DFT results

Calculations on MnCo5Ga4 (P4/mmm) with DFT (r2SCAN) yield a theoretical density of 8.92 g/cm^3, a ΔE vs. competing phases of 13 meV atom⁻¹, a cohesive energy per atom of 4.02 eV per atom and a density of states at the Fermi level of 0.35 per eV per atom.